Simulation summary

We ran r²SCAN on an O atom (bonded to 1 In and 2 Ga; 2.93 Å from the defect) at interstitial H (charge -1; as H on metal; nearest metals In at 1.7 Å, Zn at 3.0 Å, Ga at 3.2 Å, Zn at 3.4 Å and Zn at 3.5 Å) in a-InGaZnO4 cooled at a rate of 270 × 10¹² K/s (remark: such values missed their lab check; a learned potential made the glass; usually not the lowest form at this charge) and found that its C_Q (e²qQ/h) of ¹⁷O is 3.85 MHz and its EFG tensor asymmetry is 0.33.